Calculated properties

Calculations on substitutional As on the C site (As(C)) (next to 3 Nb and 1 Si) in NbMo2SiC4 (P3m1) (1 out of 16) with OFR2 (remark: doubtful: it includes the strain energy of another functional's geometry) yield a substitution energy of 0.88 eV.